Calculated properties

We ran rev-vdW-DF2 on the reaction Si2Cl6* → 2 SiCl3* on Ni-terminated δ-Ni2Si(100) (axes b < a < c) precovered with 1.9 CH2CHCH2 per nm² (1.05 nm² cell) (remark: this method missed its lab check on clean surfaces' barriers; the barrier may be too high, as the path starts above the reactants' lowest state; the layer rearranges into a higher form than its reference, and a lower one may exist; the clean surface's value is doubtful; it binds differently on the clean surface) and found that its change in apparent activation energy relative to the clean surface, both measured from the gas phase is 1.35 eV.
When the reaction Rh(CH2CHCH2)(CO)2* → Rh(CH2CHCH2)(CO)* + CO* on Si-terminated MnP-type RhSi(011) (axes b < a < c) precovered with 7.6 CH3 per nm² (1.58 nm² cell) is calculated with optB88-vdW//rev-vdW-DF2 (remark: the same calculation in rev-vdW-DF2 missed its lab check on clean surfaces' barriers; the barrier may be far too high, as the path may not begin at the reactant's lowest pose; the layer rearranges into a higher form than its reference, and a lower one may exist; the search may have missed a lower arrangement of the layer; the clean surface's value is doubtful), the change in apparent activation energy relative to the clean surface, both measured from the gas phase is 2.53 eV.
We ran rev-vdW-DF2 on CH3OH* dissociation into CH3O* + H* on the Ir(111) surface at an acac coverage of 1.9 nm⁻² (1.61 nm² cell, acac: acetylacetonate) (remark: this method missed its lab check on clean surfaces' barriers; the barrier may be too high, as the path starts above the reactants' lowest state; the clean surface's cell may differ in width) and found that its change in apparent activation energy relative to the clean surface, both measured from the gas phase is -0.04 eV.
We ran rev-vdW-DF2 on the reaction WCl6* → WCl5* + Cl* on Si-terminated tetragonal WSi2(112) precovered with 6.4 Cl per nm² (1.24 nm² cell) (remark: this method missed its lab check on clean surfaces' barriers; the layer has a lower arrangement that the search missed; the barrier may be too high, as the path starts above the reactants' lowest state; the surface itself rearranges; the layer rearranges into a higher form than its reference, and a lower one may exist; may include a further rebuilding of the surface; it binds differently on the clean surface) and found that its change in apparent activation energy relative to the clean surface, both measured from the gas phase is 1.92 eV.
When the dissociation of adsorbed Al(CH3)2Cl into adsorbed Al(CH3)Cl and CH3 on Al-terminated Al3Ta(110) with 5.7 preadsorbed I atoms per nm² (1.4 nm² cell) is calculated with r²SCAN+rVV10//rev-vdW-DF2 (remark: the same calculation in rev-vdW-DF2 missed its lab check on clean surfaces' barriers; the surface itself rearranges; the saddle is mainly another motion than the bond's breaking; the clean surface's value is doubtful; it binds differently on the clean surface), the change in apparent activation energy relative to the clean surface, both measured from the gas phase is 0.78 eV.
We ran optB88-vdW//rev-vdW-DF2 on the reaction Ru(cymene)(tmm)* → Ru(CH2C(CH)CH2)(cymene)* + H* on Ru(0001) precovered with 7.5 NH per nm² (1.59 nm² cell, cymene: p-cymene, tmm: trimethylenemethane) (remark: the same calculation in rev-vdW-DF2 missed its lab check on clean surfaces' barriers; the layer has a lower arrangement that the search missed; the clean surface's value is doubtful; it binds differently on the clean surface) and found that its change in apparent activation energy relative to the clean surface, both measured from the gas phase is 0.99 eV.
We ran rev-vdW-DF2 on the elementary step H2O2_ad → 2 OH_ad on Rh(111) with an O precoverage of 11.9 × 10¹⁴ atoms/cm² (1.01 nm² cell) (remark: this method missed its lab check on clean surfaces' barriers; the clean surface's value is doubtful) and found that its change in apparent activation energy relative to the clean surface, both measured from the gas phase is 0.37 eV.
When the surface reaction SiH2Cl2* → SiH2Cl* + Cl* over NiSi(111) (Ni/Si termination) at a Me-amd coverage of 1.9 per nm² (1.54 nm² cell, Me-amd: N,N'-dimethylacetamidinate) is calculated with RPBE//rev-vdW-DF2 (remark: the search may have missed a lower arrangement of the layer; getting through the layer probably has a higher barrier; an earlier saddle may be higher; the clean surface's cell may differ in width; the clean surface's value is doubtful; it binds differently on the clean surface), the change in apparent activation energy relative to the clean surface, both measured from the gas phase is -0.17 eV.
When the reaction Mo((CH3)3CN)2(N(CH3)2)2* → Mo((CH3)3CN)(N(CH3)2)2* + (CH3)3CN* on Si-terminated tetragonal MoSi2(112) precovered with 3.6 I per nm² (1.65 nm² cell) is calculated with optB88-vdW//rev-vdW-DF2 (remark: the same calculation in rev-vdW-DF2 missed its lab check on clean surfaces' barriers; the surface itself rearranges; the clean surface was searched harder than the layer; it binds differently on the clean surface; the clean surface's value is doubtful), the change in apparent activation energy relative to the clean surface, both measured from the gas phase is 0.89 eV.
When SiH2Cl2* → SiH2Cl* + Cl* on the Si-terminated TaSi2(10-12) surface with 7.9 CH3O/nm² preadsorbed (1.53 nm² cell) is calculated with RPBE//rev-vdW-DF2 (remark: the layer has a lower arrangement that the search missed; the saddle has no imaginary mode on a rigid slab; the surface itself rearranges; counts from the reactant's rearranged layer; the top may be too high, as its layer is in a higher form than the reactant's; the search may have missed a lower arrangement of the layer; may include a further rebuilding of the surface; a lower path, on which other bonds change too, may exist; the barrier may be too low, as DFT didn't follow the whole path; it binds differently on the clean surface), the change in apparent activation energy relative to the clean surface, both measured from the gas phase is 2.15 eV.
When surface reaction Ti(C6H6)2* → Ti(C6H6)* + C6H6* over Si-terminated C54-phase TiSi2(111) pre-covered by 3.9 adsorbed N(CH3)2 per square nanometre (1.82 nm² cell) is calculated with r²SCAN+rVV10//rev-vdW-DF2 (remark: the same calculation in rev-vdW-DF2 missed its lab check on clean surfaces' barriers; the barrier may be too high, as the path starts above the reactants' lowest state; the layer rearranges into a higher form than its reference, and a lower one may exist; the search may have missed a lower arrangement of the layer; DFT didn't follow the whole path; it binds differently on the clean surface; the clean surface's value is doubtful), the change in apparent activation energy relative to the clean surface, both measured from the gas phase is 1.95 eV.
We ran RPBE//rev-vdW-DF2 on the reaction SiH2I2* → SiHI2* + H* on Si-terminated IrSi(011) (axes b < a < c) precovered with 7.6 Si per nm² (1.57 nm² cell) (remark: it binds differently on the clean surface) and found that its change in apparent activation energy relative to the clean surface, both measured from the gas phase is 0.30 eV.
When SiCl4* → SiCl3* + Cl* on Co/Si-terminated CoSi(100) with 1.9 Cp/nm² preadsorbed (1.56 nm² cell) is calculated with rev-vdW-DF2 (remark: this method missed its lab check on clean surfaces' barriers; DFT didn't follow the whole path; the clean surface's cell may differ in width), the change in apparent activation energy relative to the clean surface, both measured from the gas phase is -0.23 eV.
We ran r²SCAN+rVV10//rev-vdW-DF2 on the decomposition AlH(CH3)2* → AlH(CH3)* + CH3* at 1.2 iPr-dad nm⁻² precoverage on Al/Ni-terminated NiAl(110) (1.64 nm² cell, iPr-dad: 1,4-diisopropyl-1,4-diazabutadiene) (remark: the same calculation in rev-vdW-DF2 missed its lab check on clean surfaces' barriers; the clean surface's cell may differ in width) and found that its change in apparent activation energy relative to the clean surface, both measured from the gas phase is 0.12 eV.
We ran rev-vdW-DF2 on the ALD surface step N2H4* + Br* → NH2NH* + HBr* on Mo(321) with 6.3 nm⁻² of preadsorbed Br (1.11 nm² cell) (remark: this method missed its lab check on clean surfaces' barriers; the layer rearranges into a higher form than its reference, and a lower one may exist; it binds differently on the clean surface) and found that its change in apparent activation energy relative to the clean surface, both measured from the gas phase is 1.09 eV.
We ran RPBE//rev-vdW-DF2 on the reaction Ti(N(CH3)2)2Cl2* → Ti(CH3NCH2)(N(CH3)2)Cl2* + H* on Al-terminated γ-TiAl(110) precovered with 3.7 CH3CH(CH2)CH3 per nm² (1.37 nm² cell) (remark: the barrier may be too high, as the path starts above the reactants' lowest state; the surface itself rearranges; the layer rearranges into a higher form than its reference, and a lower one may exist; may include a further rebuilding of the surface; it binds differently on the clean surface) and found that its change in apparent activation energy relative to the clean surface, both measured from the gas phase is 2.54 eV.